Relaxed structures from a DFT study of a Si dangling bond (backed by one Ge, one O and one Si) near the interface of HfO2/SiO2 on Si0.5Ge0.5(001) strained to Si

They can include metastable forms and reference structures, such as a clean host or a free molecule. Learned potentials proposed many of the starting structures, and made any amorphous part.

A reaction's end (Ge40H5Hf33O130Si82, charge -1), relaxed in r2SCAN:
290
Lattice="10.8885 0 0 0 10.8885 0 1.0953 -0.3708 38.3968" pbc="T T T"
O 2.816 2.771 0.004
O 8.296 8.125 0.041
Si 4.014 3.866 0.179
Si 9.442 9.272 0.157
Si 1.605 1.712 0.296
Si 1.933 7.089 0.254
Si 7.473 1.819 0.448
Si 7.17 6.989 0.354
Si 9.097 3.631 0.454
Si 2.894 0.037 1.418
Ge 5.485 8.319 1.381
Si 0.171 8.109 1.468
Si 8.452 0.045 1.585
Si 5.62 2.745 1.554
Si 3.02 5.521 1.575
Ge 0.062 2.797 1.67
Si 8.276 5.43 1.69
Si 4.209 1.364 2.89
Ge 1.552 9.545 2.852
Ge 6.954 9.57 2.89
Ge 1.54 4.21 2.964
Si 9.729 6.797 2.955
Ge 4.34 6.892 2.983
Ge 9.738 1.326 3.109
Ge 6.907 4.092 3.068
Si 5.561 0.019 4.316
Si 2.9 2.751 4.29
Si 2.912 8.231 4.327
Si 8.342 8.184 4.283
Si 8.34 2.738 4.418
Si 0.155 5.495 4.405
Ge 0.251 10.836 4.434
Ge 5.605 5.505 4.476
Ge 6.953 1.352 5.744
Ge 1.562 6.859 5.743
Ge 1.595 1.417 5.791
Ge 4.168 4.104 5.786
Si 9.705 4.104 5.788
Ge 7.042 6.88 5.818
Ge 9.651 9.513 5.772
Si 4.253 9.557 5.761
Si 2.937 0.029 7.18
Si 8.334 0.032 7.163
Ge 5.598 2.744 7.166
Si 11.043 2.737 7.18
Si 2.884 5.514 7.187
Si 8.378 5.461 7.19
Si 5.595 8.206 7.183
Ge 11.055 8.173 7.194
Ge 4.254 1.392 8.622
Si 9.679 1.372 8.56
Ge 1.54 4.122 8.564
Ge 6.981 4.118 8.59
Si 4.256 6.827 8.578
Ge 9.686 6.817 8.639
Ge 7.005 9.55 8.576
Ge 1.551 9.569 8.59
Ge 5.664 0.036 10.028
Si 10.99 -0.005 9.956
Si 8.33 2.711 9.963
Si 2.933 2.821 9.985
Si 5.583 5.463 9.984
Si 2.931 8.188 9.968
Si 8.346 8.211 10.025
Ge 11.069 5.45 10.05
Ge 1.535 1.382 11.23
Si 4.287 4.13 11.441
Ge 9.613 4.08 11.403
Ge 6.961 6.818 11.382
Ge 1.58 6.867 11.421
Ge 4.287 9.53 11.405
Si 9.674 9.555 11.439
Ge 7.025 1.402 11.492
Si 2.912 0.099 12.641
Ge 11.037 2.653 12.702
Si 2.964 5.524 12.817
Si 8.292 5.478 12.813
Si 11.046 8.202 12.799
Si 8.329 -0.036 12.91
Si 5.613 2.759 12.871
Ge 5.657 8.182 12.903
Ge 1.543 4.085 14.016
Ge 1.607 9.62 14.04
Si 4.234 1.325 14.15
Si 9.684 6.831 14.161
Ge 9.737 1.299 14.256
Ge 6.958 4.132 14.311
Ge 4.2 6.886 14.377
Ge 7.024 9.533 14.471
Si 10.888 5.233 15.346
Si 2.633 2.521 15.37
Si 0.538 0.205 15.518
Si 8.695 2.99 15.493
Si 3.26 8.801 15.527
Si 5.046 10.451 15.511
Si 5.839 5.781 15.653
Si 8.253 7.843 15.765
O 1.56 1.414 15.93
O 9.807 4.121 15.96
O 7.048 6.791 16.087
H 0.747 5.882 16.446
O 3.1 3.305 16.722
O 8.164 2.227 16.839
H 5.28 0.044 16.904
O 11.206 10.291 16.938
O 2.497 8.697 17.01
O 5.134 5.422 17.078
O 8.947 8.068 17.253
Si 1.297 9.382 17.879
Si 7.88 2.73 18.347
Si 2.618 3.371 18.265
O 6.494 3.563 18.273
O 10.057 5.91 18.338
O 1.094 3.973 18.38
Si 5.326 4.66 18.476
Si 9.812 7.502 18.513
O 11.246 8.249 18.554
O 9.257 3.467 18.83
O 2.701 1.891 18.89
O 3.838 4.206 18.968
Si 10.536 4.488 18.972
O 1.979 10.256 19.061
O 7.486 1.502 19.298
O 5.947 5.594 19.647
Si 2.097 0.769 19.866
O 9.029 7.755 19.948
O 0.601 1.3 20.238
O 6.701 10.08 20.321
O 10.773 4.724 20.546
Si 7.567 0.555 20.591
O 9.163 0.267 20.778
Si 6.423 5.197 21.146
O 2.97 0.602 21.212
Si 10.422 1.046 21.398
O 7.87 4.539 21.4
Si 9.236 8.001 21.543
Hf 6.039 8.809 21.653
O 5.327 4.16 21.783
O 6.427 6.67 21.851
O 10.414 8.954 21.905
O 7.111 1.222 21.982
O 3.297 5.765 21.997
O 10.063 2.428 22.244
Hf 9.76 4.475 22.156
O 4.185 8.24 22.205
O 9.359 6.588 22.396
O 7.903 8.584 22.384
O 2.891 3.152 22.51
Si 3.93 4.374 22.533
O 1.589 7.699 22.486
O 11.069 0.284 22.676
Si 3.055 7.193 22.703
O 5.429 10.288 22.913
Hf 3.189 1.042 23.127
O 11.333 4.822 23.476
Hf 0.729 9.238 23.455
O 2.62 9.961 23.619
Hf 7.629 6.65 23.667
Hf 6.618 0.859 23.874
O 4.944 1.968 23.921
O 1.626 1.816 24.066
O 6.514 5.022 24.148
O 3.879 4.614 24.188
Hf 10.473 1.543 24.303
O 8.447 1.987 24.342
O 8.902 4.876 24.279
O 3.391 7.22 24.377
O 5.923 7.631 24.369
Hf 1.885 3.833 24.509
Hf 4.477 9.206 24.464
O 11.504 7.833 24.992
Hf 10.472 6.037 25.071
O 8.777 7.462 25.121
O 10.676 10.602 25.069
O 6.262 10.156 25.227
Hf 7.542 3.616 25.344
Hf 5.085 5.935 25.317
O 3.758 0.34 25.387
O 11.042 3.081 25.593
O 1.425 5.486 25.798
O 6.622 1.68 25.881
Hf 4.585 2.202 26.062
O 2.759 3.012 26.229
O 5.629 4.018 26.255
Hf 2.2 7.322 26.345
O 3.76 8.778 26.365
O 6.746 6.275 26.651
O 3.804 6.031 26.837
O 9.835 6 26.942
O 8.643 9.775 26.857
Hf 6.855 -0.244 27.098
Hf 8.342 7.591 27.121
Hf 10.563 10.42 27.128
O 1.499 0.776 27.175
O 8.041 3.764 27.232
O 1.325 9.122 27.202
Hf 3.061 10.474 27.246
O 9.967 1.454 27.361
Hf 0.984 2.716 27.498
O 4.738 0.883 27.682
O 6.538 8.816 27.892
Hf 6.555 4.918 28.225
O 1.994 6.91 28.402
O 10.015 7.952 28.352
O 7.312 1.136 28.522
O 10.434 3.918 28.528
O 2.288 3.796 28.646
Hf 8.922 2.498 28.71
O 4.953 3.664 28.775
Hf 3.424 5.476 28.828
O 8.066 6.18 28.877
Hf 9.999 5.857 29.092
O 5.272 6.387 29.176
O 2.815 9.727 29.204
O 10.666 10.338 29.205
Hf 0.877 8.514 29.317
Hf 5.646 1.882 29.545
O 0.973 1.872 29.666
O 7.347 3.474 29.73
Hf 5.811 8.327 29.732
O 5.462 10.489 29.992
O 3.773 1.509 30.217
O 11.119 6.935 30.438
Hf 2.404 2.974 30.532
O 9.33 1.888 30.596
O 2.956 5.113 30.708
O 7.425 8.196 30.706
Hf 10.949 0.494 30.92
Hf 3.66 10.365 30.86
O 9.583 4.677 31.055
O 4.451 8.473 31.221
O 0.955 9.363 31.219
O 5.889 2.511 31.564
Hf 7.974 3.25 31.731
O 1.988 0.861 31.925
O 1.097 3.692 31.971
Si 10.619 4.507 32.278
Si 7.76 8.396 32.277
O 3.542 3.382 32.395
O 7.095 4.931 32.373
O 9.224 7.835 32.521
Hf 11.215 7.874 32.494
O 9.924 0.101 32.599
O 2.442 7.213 32.584
O 7.515 9.946 32.638
Si 4.872 2.602 32.846
Hf 2.558 5.187 32.802
O 7.84 1.697 32.934
O 11.279 5.815 32.943
O 3.246 9.836 33.015
O 6.553 7.585 33.095
O 4.301 1.11 33.187
Si 8.451 0.246 33.252
Si 2.786 0.474 33.32
O 4.769 5.949 33.291
Hf 4.094 7.954 33.322
O 9.793 3.578 33.36
Si 6.424 5.93 33.424
O 5.47 3.321 34.177
O 11.22 8.736 34.268
O 1.959 0.764 34.633
O 2.464 5.198 34.752
O 7.275 5.791 34.802
O 8.314 0.074 34.869
Si 10.025 3.426 35.037
O 3.399 7.618 35.136
O 11.544 2.86 35.37
O 9.726 4.921 35.544
O 3.517 2.526 35.635
O 8.808 2.522 35.551
O 9.28 7.473 35.552
Si 5.143 2.788 35.712
Si 10.771 8.151 35.706
O 6.233 1.567 35.815
Si 1.99 1.936 35.774
Si 8.558 6.04 35.788
Si 2.443 6.447 35.787
Si 7.841 1.245 35.883
O 11.821 6.97 36.037
H 5.618 6.28 36.632
H 5.395 6.985 36.579
O 5.467 3.784 36.959
O 10.835 9.218 36.951
O 1.894 1.243 37.225
O 2.85 5.882 37.248
O 7.979 5.909 37.29
O 8.185 0.804 37.379
H 10.647 3.658 37.502
O 3.857 8.039 38.224
Si 5.126 9.171 38.196

A reaction's end (Ge40H5Hf33O130Si82, charge -1), relaxed in HSE06:
290
Lattice="10.8885 0 0 0 10.8885 0 1.0953 -0.3708 38.3968" pbc="T T T"
Si 1.611 1.46 0.004
Si 3.99 3.654 0.142
O 8.388 8.01 0.092
Si 9.487 9.203 0.199
Si 1.995 7.01 0.286
Si 7.489 1.75 0.446
Si 7.251 6.89 0.383
Si 4.049 9.423 0.396
Si 9.164 3.501 0.462
Si 2.996 5.321 1.542
Si 0.247 8.057 1.501
Ge 0.156 2.534 1.565
Si 5.642 2.642 1.583
Ge 5.633 8.121 1.578
Si 8.454 10.842 1.588
Si 2.883 0.1 1.676
Si 8.349 5.305 1.694
Ge 1.554 3.992 2.937
Si 4.35 1.266 3.04
Ge 4.324 6.677 3.008
Si 9.805 6.688 2.953
Ge 1.619 9.429 2.956
Ge 7.047 9.485 2.991
Ge 9.785 1.206 3.1
Ge 6.957 3.989 3.075
Si 2.964 2.644 4.34
Si 8.436 8.063 4.322
Si 8.401 2.63 4.416
Si 0.212 5.34 4.385
Si 2.964 8.077 4.377
Si 5.667 10.801 4.429
Ge 5.657 5.374 4.511
Ge 0.279 10.731 4.476
Ge 1.639 1.312 5.821
Ge 7.058 1.255 5.806
Ge 4.219 3.994 5.835
Si 9.753 3.995 5.796
Ge 1.609 6.699 5.762
Ge 7.092 6.776 5.834
Si 4.308 9.43 5.796
Ge 9.712 9.401 5.825
Ge 5.66 2.636 7.197
Si 11.091 2.64 7.202
Si 2.94 5.403 7.232
Si 8.427 5.352 7.202
Ge 0.231 8.042 7.213
Si 5.653 8.099 7.215
Si 2.983 10.802 7.198
Si 8.415 10.816 7.219
Ge 4.3 1.286 8.639
Si 9.747 1.278 8.599
Ge 1.587 4.017 8.594
Ge 7.033 4.021 8.614
Si 4.311 6.728 8.607
Ge 1.602 9.457 8.608
Ge 7.057 9.453 8.605
Ge 9.73 6.711 8.656
Ge 5.714 -0.056 10.049
Si 8.383 2.616 9.985
Si 2.985 2.72 10.006
Si 5.635 5.367 10.005
Si 2.987 8.095 9.99
Si 8.4 8.115 10.045
Si 11.051 10.781 9.979
Ge 11.117 5.354 10.072
Ge 1.589 1.284 11.251
Ge 9.657 3.991 11.423
Ge 7.007 6.729 11.397
Ge 1.627 6.78 11.435
Ge 4.334 9.445 11.424
Ge 7.071 1.316 11.511
Si 4.335 4.038 11.456
Si 9.725 9.465 11.454
Si 2.968 0.017 12.666
Ge 11.081 2.559 12.709
Si 3.017 5.443 12.825
Si 8.339 5.398 12.825
Si 11.094 8.118 12.812
Si 8.377 -0.124 12.919
Si 5.657 2.677 12.887
Ge 5.705 8.101 12.911
Ge 1.585 4.008 14.008
Ge 1.65 9.543 14.054
Si 4.281 1.252 14.173
Si 9.725 6.757 14.168
Ge 9.774 1.221 14.268
Ge 6.994 4.064 14.318
Ge 4.24 6.822 14.384
Ge 7.064 9.453 14.472
Si 10.93 5.156 15.34
Si 2.671 2.455 15.375
Si 0.582 0.139 15.522
Si 8.731 2.925 15.493
Si 3.304 8.738 15.544
Si 5.096 10.375 15.519
Si 5.881 5.725 15.655
Si 8.293 7.776 15.765
O 1.603 1.346 15.923
O 9.848 4.047 15.944
O 7.1 6.717 16.095
H 0.788 5.797 16.443
O 3.108 3.26 16.722
O 8.192 2.184 16.845
H 5.345 -0.046 16.913
O 11.254 10.235 16.943
O 2.553 8.658 17.034
O 5.149 5.386 17.069
O 8.989 8.036 17.242
Si 1.344 9.341 17.891
Si 7.903 2.714 18.34
Si 2.632 3.341 18.263
O 6.528 3.559 18.255
O 10.085 5.888 18.329
O 1.118 3.958 18.393
Si 5.345 4.632 18.468
Si 9.848 7.479 18.508
O 11.289 8.208 18.554
O 9.278 3.453 18.819
O 2.699 1.863 18.887
O 3.862 4.165 18.956
Si 10.556 4.471 18.971
O 2.003 10.228 19.074
O 7.489 1.503 19.297
O 5.948 5.574 19.637
Si 2.096 0.749 19.867
O 9.065 7.753 19.934
O 0.594 1.27 20.226
O 6.689 10.092 20.313
O 10.766 4.716 20.543
Si 7.559 0.559 20.588
O 9.152 0.275 20.782
Si 6.404 5.21 21.147
O 2.959 0.617 21.217
Si 10.414 1.052 21.39
O 7.848 4.56 21.418
Si 9.237 8.009 21.529
Hf 6.019 8.824 21.644
O 5.303 4.188 21.789
O 6.4 6.689 21.832
O 10.395 8.971 21.922
O 7.1 1.23 21.973
O 3.277 5.799 22.004
O 10.058 2.439 22.226
Hf 9.744 4.492 22.15
O 4.165 8.27 22.178
O 7.892 8.58 22.349
O 9.351 6.601 22.383
O 2.873 3.19 22.516
Si 3.909 4.41 22.538
O 1.578 7.735 22.49
O 11.059 0.307 22.675
Si 3.043 7.233 22.698
O 5.435 10.299 22.915
Hf 3.162 1.078 23.127
O 11.3 4.844 23.476
Hf 0.72 9.273 23.457
Hf 7.613 6.681 23.646
O 2.616 9.994 23.619
Hf 6.602 0.891 23.864
O 4.921 1.989 23.904
O 1.601 1.86 24.054
O 6.494 5.065 24.149
O 3.86 4.649 24.188
Hf 10.456 1.584 24.288
O 8.427 2.032 24.33
O 8.879 4.914 24.271
O 5.908 7.668 24.347
O 3.383 7.265 24.369
Hf 1.861 3.873 24.51
Hf 4.466 9.246 24.466
O 11.486 7.879 24.993
O 10.655 -0.236 25.067
Hf 10.449 6.083 25.056
O 8.754 7.496 25.099
O 6.237 10.208 25.234
Hf 7.52 3.661 25.338
Hf 5.067 5.977 25.312
O 3.731 0.388 25.385
O 11.025 3.112 25.587
O 1.4 5.536 25.78
O 6.599 1.733 25.859
Hf 4.562 2.248 26.037
O 2.736 3.054 26.222
O 5.608 4.066 26.25
Hf 2.179 7.369 26.345
O 3.73 8.83 26.359
O 6.714 6.339 26.643
O 3.78 6.084 26.83
O 8.622 9.827 26.849
O 9.811 6.063 26.925
Hf 6.841 -0.18 27.098
Hf 8.325 7.644 27.105
Hf 10.544 10.477 27.125
O 1.474 0.824 27.172
O 8.01 3.824 27.226
O 1.308 9.178 27.203
Hf 3.036 10.527 27.243
O 9.945 1.508 27.373
Hf 0.96 2.763 27.498
O 4.716 0.953 27.667
O 6.517 8.888 27.894
Hf 6.536 4.988 28.217
O 10.004 8.008 28.334
O 1.971 6.962 28.394
O 7.284 1.21 28.513
O 10.413 3.981 28.505
O 2.265 3.85 28.642
Hf 8.898 2.571 28.707
O 4.932 3.752 28.778
Hf 3.407 5.526 28.821
O 8.049 6.252 28.847
Hf 9.982 5.925 29.072
O 5.241 6.464 29.169
O 2.795 9.795 29.209
O 10.645 10.391 29.197
Hf 0.858 8.576 29.312
Hf 5.618 1.958 29.531
O 0.946 1.932 29.655
O 7.321 3.544 29.722
Hf 5.774 8.403 29.723
O 5.431 10.565 29.981
O 3.749 1.588 30.205
O 11.089 7.007 30.431
Hf 2.368 3.038 30.529
O 9.304 1.961 30.588
O 2.922 5.167 30.699
O 7.387 8.256 30.692
Hf 10.915 0.556 30.904
Hf 3.637 10.454 30.863
O 9.551 4.766 30.998
O 4.423 8.566 31.227
O 0.912 9.427 31.215
O 5.857 2.602 31.548
Hf 7.938 3.326 31.731
O 1.96 0.928 31.906
O 1.046 3.767 31.948
Si 10.573 4.595 32.227
Si 7.721 8.463 32.258
O 3.503 3.451 32.4
O 7.086 5.016 32.406
O 9.181 7.906 32.515
Hf 11.17 7.948 32.494
O 9.889 0.152 32.574
O 2.399 7.288 32.586
O 7.476 10.012 32.608
Si 4.842 2.676 32.83
Hf 2.512 5.259 32.785
O 7.812 1.751 32.903
O 11.239 5.882 32.919
O 3.201 9.919 33.029
O 4.274 1.175 33.137
O 6.511 7.665 33.079
Si 8.419 0.303 33.222
Si 2.751 0.564 33.312
O 9.681 3.693 33.281
O 4.73 6.033 33.255
Hf 4.053 8.031 33.303
Si 6.375 6.017 33.421
O 5.491 3.373 34.146
O 11.169 8.764 34.291
O 1.924 0.917 34.608
O 2.472 5.29 34.73
O 8.287 0.114 34.836
O 7.146 5.934 34.85
Si 9.947 3.524 34.95
O 11.505 3.075 35.136
O 3.416 7.697 35.147
O 3.512 2.649 35.508
O 8.805 2.55 35.499
O 9.595 4.985 35.501
O 9.242 7.522 35.6
Si 1.933 2.188 35.656
Si 5.134 2.828 35.674
Si 10.749 8.168 35.729
O 6.219 1.594 35.762
Si 8.463 6.116 35.8
Si 2.458 6.521 35.776
Si 7.83 1.288 35.85
O 11.823 7.002 36.032
O 5.467 3.752 36.973
O 10.832 9.199 37.001
O 1.699 1.806 37.162
O 2.895 5.945 37.22
O 8.162 0.836 37.346
O 7.904 5.954 37.306
H 10.584 3.577 37.486
H 5.744 9.599 37.541
H 2.725 -0.202 37.636
O 4.046 2.072 38.221
O 4.052 7.907 38.344

A reaction's end (Ge40H5Hf33O130Si82, charge -1), relaxed in HSE06:
290
Lattice="10.8885 0 0 0 10.8885 0 1.0953 -0.3708 38.3968" pbc="T T T"
O 2.816 2.738 0.034
O 8.298 8.094 0.085
Si 4.006 3.838 0.2
Si 9.44 9.24 0.185
Si 1.601 1.683 0.31
Si 1.936 7.043 0.266
Si 7.148 6.983 0.39
Si 7.46 1.792 0.473
Si 9.079 3.602 0.483
Si 2.894 -0.001 1.412
Ge 5.479 8.313 1.421
Si 0.177 8.08 1.479
Si 8.444 0.017 1.6
Si 5.611 2.719 1.577
Si 3.007 5.483 1.597
Ge 0.054 2.769 1.683
Si 8.261 5.407 1.704
Si 4.198 1.331 2.897
Ge 1.551 9.521 2.86
Ge 6.952 9.554 2.92
Ge 1.527 4.18 2.983
Si 9.725 6.77 2.96
Ge 4.326 6.868 2.997
Ge 9.728 1.301 3.122
Ge 6.897 4.07 3.084
Si 5.55 0.001 4.333
Si 2.89 2.719 4.298
Si 2.903 8.21 4.341
Si 8.341 8.157 4.293
Si 8.332 2.717 4.429
Si 0.142 5.47 4.417
Ge 0.247 10.811 4.441
Ge 5.596 5.486 4.49
Ge 6.944 1.333 5.755
Ge 1.586 1.393 5.804
Ge 4.156 4.08 5.792
Si 9.695 4.081 5.799
Ge 1.551 6.837 5.752
Ge 7.037 6.859 5.83
Si 4.244 9.535 5.773
Ge 9.645 9.491 5.781
Si 2.93 0.007 7.19
Si 8.328 0.013 7.169
Ge 5.588 2.727 7.175
Si 11.032 2.716 7.188
Si 8.37 5.438 7.2
Si 2.874 5.493 7.193
Si 5.586 8.186 7.19
Ge 11.047 8.151 7.205
Ge 4.244 1.374 8.631
Si 9.669 1.353 8.567
Ge 1.53 4.102 8.57
Ge 6.971 4.099 8.599
Si 4.247 6.807 8.581
Ge 9.677 6.797 8.648
Ge 1.542 9.549 8.599
Ge 6.998 9.531 8.582
Ge 5.657 0.019 10.033
Si 10.978 -0.023 9.96
Si 8.321 2.69 9.969
Si 2.924 2.805 9.992
Si 5.571 5.446 9.988
Si 2.925 8.169 9.973
Si 8.337 8.194 10.031
Ge 11.062 5.43 10.058
Ge 1.524 1.365 11.232
Si 4.277 4.115 11.445
Ge 9.602 4.062 11.409
Ge 6.948 6.802 11.383
Ge 1.572 6.851 11.426
Ge 4.279 9.512 11.409
Si 9.665 9.539 11.441
Ge 7.015 1.385 11.5
Si 2.904 0.086 12.641
Ge 11.025 2.633 12.705
Si 2.96 5.511 12.82
Si 8.28 5.466 12.812
Si 11.034 8.187 12.8
Si 8.32 -0.056 12.912
Si 5.599 2.745 12.872
Ge 5.649 8.166 12.908
Ge 1.533 4.072 14.011
Ge 1.598 9.607 14.037
Si 4.222 1.313 14.15
Si 9.67 6.819 14.158
Ge 9.724 1.282 14.26
Ge 6.944 4.122 14.306
Ge 4.192 6.875 14.384
Ge 7.015 9.515 14.472
Si 10.871 5.218 15.336
Si 2.621 2.509 15.37
Si 0.532 0.193 15.516
Si 8.678 2.979 15.489
Si 3.253 8.794 15.525
Si 5.038 10.438 15.502
Si 5.835 5.771 15.659
Si 8.245 7.83 15.77
O 1.549 1.403 15.918
O 9.789 4.109 15.939
O 7.043 6.778 16.088
H 0.723 5.862 16.442
O 3.075 3.293 16.724
O 8.144 2.228 16.838
H 5.274 0.028 16.896
O 11.207 10.283 16.936
O 2.497 8.698 17.01
O 5.137 5.406 17.082
O 8.942 8.058 17.253
Si 1.297 9.38 17.878
Si 7.871 2.727 18.347
Si 2.599 3.369 18.266
O 6.482 3.551 18.29
O 10.059 5.914 18.348
O 1.083 3.981 18.389
Si 5.317 4.648 18.482
Si 9.81 7.504 18.516
O 11.244 8.249 18.546
O 9.244 3.476 18.816
O 2.671 1.893 18.896
O 3.826 4.197 18.961
Si 10.524 4.489 18.977
O 1.974 10.256 19.059
O 7.494 1.497 19.3
O 5.929 5.58 19.656
Si 2.078 0.766 19.868
O 9.037 7.764 19.951
O 0.578 1.279 20.243
O 6.683 10.084 20.321
Si 7.551 0.555 20.595
O 10.742 4.71 20.551
O 9.142 0.264 20.799
O 2.949 0.612 21.213
Si 6.397 5.196 21.16
Si 10.404 1.04 21.408
O 7.841 4.541 21.424
Si 9.221 7.996 21.55
Hf 6.019 8.807 21.647
O 5.298 4.17 21.799
O 6.399 6.67 21.855
O 10.387 8.947 21.945
O 7.086 1.221 21.981
O 3.273 5.776 22.018
Hf 9.736 4.474 22.167
O 4.172 8.244 22.213
O 10.049 2.423 22.25
O 9.334 6.582 22.395
O 7.88 8.569 22.375
O 2.87 3.167 22.53
O 1.581 7.717 22.498
Si 3.906 4.387 22.552
O 11.053 0.285 22.686
Si 3.042 7.207 22.717
O 5.437 10.271 22.925
Hf 3.157 1.052 23.128
O 11.297 4.817 23.494
Hf 0.718 9.246 23.473
O 2.614 9.973 23.625
Hf 7.606 6.652 23.671
Hf 6.6 0.863 23.874
O 4.913 1.952 23.921
O 1.602 1.831 24.066
O 3.859 4.623 24.203
O 6.495 5.029 24.171
Hf 10.456 1.555 24.306
O 8.426 1.998 24.349
O 8.877 4.882 24.288
O 3.377 7.234 24.387
O 5.906 7.629 24.387
Hf 1.862 3.842 24.527
Hf 4.466 9.213 24.477
O 11.484 7.84 25.004
Hf 10.446 6.044 25.082
O 8.753 7.453 25.13
O 10.66 10.621 25.082
O 6.244 10.172 25.242
Hf 5.069 5.937 25.338
O 3.735 0.342 25.408
Hf 7.518 3.624 25.363
O 11.027 3.078 25.608
O 1.401 5.499 25.799
O 6.597 1.694 25.873
Hf 4.561 2.201 26.058
O 2.737 3.016 26.237
O 5.605 4.022 26.272
Hf 2.181 7.33 26.357
O 3.733 8.789 26.372
O 6.723 6.281 26.676
O 3.78 6.043 26.85
O 8.631 9.776 26.872
O 9.814 6.01 26.955
Hf 6.846 -0.236 27.109
Hf 8.328 7.591 27.138
Hf 10.551 10.437 27.14
O 1.483 0.782 27.198
O 1.307 9.132 27.217
O 8.008 3.769 27.254
Hf 3.044 10.48 27.265
O 9.952 1.466 27.386
Hf 0.965 2.72 27.519
O 4.719 0.903 27.689
O 6.524 8.837 27.914
Hf 6.539 4.931 28.252
O 1.974 6.916 28.407
O 10 7.945 28.371
O 7.286 1.153 28.527
O 10.411 3.927 28.544
Hf 8.898 2.511 28.726
O 2.27 3.802 28.661
O 4.939 3.691 28.813
Hf 3.408 5.483 28.84
O 8.054 6.185 28.892
Hf 9.987 5.869 29.108
O 5.247 6.413 29.194
O 2.811 9.721 29.221
O 10.652 10.339 29.211
Hf 0.862 8.52 29.326
Hf 5.623 1.889 29.561
O 0.952 1.884 29.684
O 7.33 3.48 29.756
Hf 5.792 8.353 29.756
O 5.434 10.507 29.999
O 3.752 1.521 30.235
O 11.112 6.943 30.45
O 9.303 1.884 30.605
Hf 2.383 2.989 30.552
O 2.924 5.124 30.714
O 7.422 8.234 30.703
Hf 10.924 0.5 30.925
Hf 3.635 10.38 30.882
O 9.576 4.669 31.096
O 0.937 9.375 31.223
O 4.464 8.516 31.274
O 5.883 2.497 31.59
Hf 7.964 3.249 31.754
O 1.956 0.882 31.933
O 1.096 3.707 31.999
Si 10.619 4.514 32.313
Si 7.769 8.405 32.272
O 3.547 3.408 32.391
O 7.089 4.914 32.434
O 9.232 7.852 32.509
Hf 11.223 7.887 32.511
O 9.918 0.106 32.615
O 2.445 7.243 32.626
O 7.516 9.946 32.66
Hf 2.564 5.221 32.809
Si 4.851 2.603 32.858
O 7.848 1.7 32.957
O 11.282 5.83 32.953
O 3.182 9.851 33.023
O 6.576 7.576 33.078
O 4.259 1.117 33.189
Si 8.451 0.248 33.271
Si 2.742 0.489 33.328
O 4.764 5.986 33.303
O 9.806 3.594 33.408
Si 6.414 5.945 33.444
Hf 4.104 7.996 33.381
O 5.441 3.305 34.198
O 11.195 8.72 34.299
H 5.523 9.598 34.526
O 1.923 0.794 34.64
O 2.457 5.188 34.758
O 8.295 0.07 34.886
O 7.207 5.838 34.857
Si 10.009 3.433 35.081
O 3.411 7.587 35.183
H 5.254 9.332 35.188
O 11.528 2.878 35.43
O 8.807 2.503 35.575
O 9.654 4.911 35.6
O 9.265 7.458 35.59
O 3.503 2.514 35.665
Si 5.126 2.778 35.733
Si 10.76 8.126 35.732
O 6.222 1.562 35.831
Si 1.972 1.941 35.801
Si 8.503 6.05 35.831
Si 2.437 6.421 35.804
Si 7.83 1.24 35.902
O 11.818 6.951 36.051
O 5.452 3.763 36.986
O 10.829 9.185 36.983
O 1.89 1.225 37.24
O 2.836 5.844 37.262
O 7.899 5.947 37.322
O 8.162 0.798 37.4
H 10.616 3.629 37.529
O 3.91 7.951 38.231
Si 5.133 9.12 38.198
